Formula & Symmetry & Theory & Mass density [g cm⁻³] & Cohesive energy (E_coh) [eV atom⁻¹] & experimental value \\
\hline
MgSO4 & I-4 & DFT (r2SCAN) & 1.95 & 4.73 & MgSO4 (orthorhombic): density = 2.93 g/cm³ (observed density); MgSO4 (phase not stated): cohesive energy = 2708.1 kJ/mol (298 K) \\